Computed values

compound, symmetry, system, theory, computed minimum direct band gap [eV]
tetragonal Hf3ZrO8, "P-42m, tetragonal", -, B3LYP, 6.477
orthorhombic BiSbO4, "Cmmm, orthorhombic", -, GW (G0W0@PBE), 2.663
Pb3Ti2SnO9, P4mm, -, DFT (PBE), 2.135
tetragonal SnSi6C7, "I-4m2, tetragonal", +2% biaxial strain in the (001) plane, DFT (PBE), 1.041